First-principles data

| crystal | symmetry | functional | formation enthalpy [eV/atom] |
|---|---|---|---|
| trigonal In2Ga2NSb3 | P3m1, #156 | DFT-r2SCAN | 0.0 |